First-principles data

DFT-r2SCAN run on GaSb [F-43m, #216], Cu interstitial at the Sb-core 90° Shockley partial dislocation, Burgers vector 1/6⟨112⟩, line along ⟨110⟩, glide plane (111), core structure: glide set, with the double-period reconstruction, one defect per 17.3 Å of line finished: distance from Cu to its nearest atom (in the bulk, charge +1) = 2.59 Å, Löwdin charge of Cu (in the bulk, charge +1) = 0.77 e